Calculated properties

According to HSE06 on r²SCAN+rVV10 geometries, Sc/Mo co-substituted Pca2₁ HfO2 (Sc on 12.5% of cation sites, Mo on 6.25% of cation sites) (stress-free boundary conditions, one quasirandom Hf26Sc4Mo2O64 simulation cell, whole-cell polarization switching that swaps polar and spacer layers) (remark: not checked against measurements; may be too low, as this method's own top may lie elsewhere; another path to the same state is lower) has a ΔEsw (switching barrier) of 13.6 meV per formula unit.
According to r²SCAN+rVV10, the band of the O-H stretch of hydrogen-bonded OH bonded to two Hf (one mode per cell) at the reacting site after the step O-H* + SiMe3(NMe2) → O-SiMe3* + HNMe2 on amorphous HfO2 with 6.7 OH/nm² (cell area 1.2 nm²) (remark: not checked against measurements; one small patch, and a learned potential made the glass; the product may have lower forms) has an IR intensity per cell with the field normal to the surface of 10 km/mol.
At the r2SCAN level, an O atom (bonded to 3 Ga; 3.74 Å from the defect) at interstitial H (charge -1; as a hydroxyl; nearest metals Zn at 2.5 Å, Ga at 2.5 Å, Ga at 2.5 Å, Ga at 2.6 Å and Ga at 2.8 Å) in a-Ga-Zn-O (cation ratio Ga:Zn = 5:1) (remark: not checked against measurements; a learned potential made the glass; metals trap two of the electrons; includes a lasting rearrangement of the glass; without the cell's charged background, about 0.2 eV higher per unit of positive charge; with the core hole its sign may differ) shows an O 1s BE shift (initial state only) vs. mean O BE of the defect-free film of 0.11 eV and an O 1s binding energy shift in the initial-state approximation, relative to the same atom without the defect of 0.04 eV.
According to PBEsol, the band of the Si-Cl stretch of Cl bonded to Si (mixed with the Mo-Si stretch of Si bonded to three Cl and Mo; one mode per cell) at the reacting site after the step SiCl4 → SiCl3* + Cl* on clean Mo(110) surface (cell area 1.1 nm²) (remark: the product may have lower forms) has an average length of the stretching bonds of 2.071 Å.
At the r²SCAN ΔSCF on HSE06 geometries level, an N atom (bonded to 2 Si at 1.74 to 1.75 Å and 1 Al at 1.90 Å; 0.0 Å from the defect's centre; 1.1 Å into the amorphous Si3N4 from the interface at the metal face (0001) of Al0.25Ga0.75N) at an N dangling bond (backed by two Si and one Al) (charge -1; 1.1 Å into the amorphous Si3N4 from the interface at the metal face (0001) of Al0.25Ga0.75N) in a stack of Si3N4 on the polar faces of Al0.25Ga0.75N (remark: atoms' shifts narrowly missed their lab check; one small model of the interface; includes this model's interface dipole) shows a N 1s core-level shift relative to the mean binding energy inside defect-free Al0.25Ga0.75N of -1.06 eV.
According to r²SCAN+rVV10, a loss peak (mostly the O-H stretch of hydrogen-bonded OH bonded to Si) in the infrared difference spectrum (after less before, reacting groups only, field normal to the surface, 20 cm-1 line width) of the step O-HfCl(OH)2* + H2O → O-Hf(OH)3* + HCl (earlier: HfCl4 binds at O-H and loses Cl as HCl, then H2O replaces the grafted group's Cl with OH, releasing HCl (twice)) on α-cristobalite SiO2(101) with 4.9 single silanols per nm² (1.6 nm² cell) (remark: not checked against measurements; the product may have lower forms) has an IR int. loss (normalized per cell, height-matched single line) of 180 km/mol.
At the RPBE on r²SCAN geometries level, Ge solute in Mo2C (#60) (rich limits from the elemental reference phases or the onset of spontaneous vacancy formation, neglecting secondary compound phases) (remark: not checked against measurements) shows an equilibrium activation energy for diffusion by the interstitial mechanism, relative to its most stable site (Mo-rich limit) of 3.09 eV and an equilibrium activation energy for diffusion by the interstitial mechanism, relative to its most stable site (C-rich limit) of 3.36 eV.
At the CCSD(T)//ωB97X-D3(BJ) level, the Cl-loss channel forming TiCl2(OAc)⁻ in DEA to gaseous TiCl3(OAc) (remark: not checked against measurements; a large triples correction) shows a thermochemical onset at 0 K of 2.11 eV.
At the r²SCAN+rVV10 level, PH3 adsorbed at the bare (100) facet of ZrN (molecular adsorbate, areal density 0.73 nm⁻²) (remark: the program warned about an electronic state) shows a net Bader charge of the adsorbate of -0.08 e and a change in surface work function due to the adsorbate of -0.15 eV.
According to HISS, extra O atom at an interstitial site near the amorphous Al2O3/amorphous InGaZn4O7 interface (0.1 Å into the amorphous Al2O3 from interface 1, bonded to 2 O in charge +2 and to 2 Al + 3 Zn in charge -2, EF at the VBM of amorphous InGaZn4O7, vs. O2 molecules) (remark: one site in one model; includes a wider rearrangement of the stack; the defect moves or rebonds away from this site; not converged with the cell's size; not checked against measurements) has a defect formation energy E_f for q = -2 of 4.70 eV.
According to PBEsol on HSE06 geometries, a Si dangling bond (backed by two Si and one O) with B in place of the Si (charge 0; 1.1 Å into the Si from the interface; nearest its centre are B at 0.0 Å, O at 1.3 Å and Si at 2.0 Å) in a stack of HfO2 layer on the (001) surface of silicon (remark: atoms' shifts narrowly missed their lab check; one small model of the interface) has an O 1s ΔBE due to the defect (initial state, single atom, r = 1.3 Å from the defect centre) of 0.57 eV, a Si 2p ΔBE due to the defect (initial state, single atom, r = 2.0 Å from the defect centre) of -0.04 eV, a Si 2p ΔBE due to the defect (initial state, single atom, r = 2.1 Å from the defect centre) of -0.02 eV, a Si 2p ΔBE due to the defect (initial state, single atom, r = 2.9 Å from the defect centre) of 0.16 eV, a defect-induced ΔEB(Si 2p) (initial state, averaged over 2 atoms 3.2 Å from the defect center) of 0.01 eV and a defect-induced ΔEB(Si 2p) (initial state, averaged over 3 atoms 3.7 Å from the defect center) of -0.04 eV.
According to r²SCAN+rVV10, ML SiTe (structure type: SnS) (structural relaxation initialized in a polar state) (remark: not checked against measurements; another form is lower than the polar one) has a d_min(Si–Te) for Si with CN = 5 of 2.63 Å and a longest Si-Te distance for 5-coordinate Si of 3.25 Å.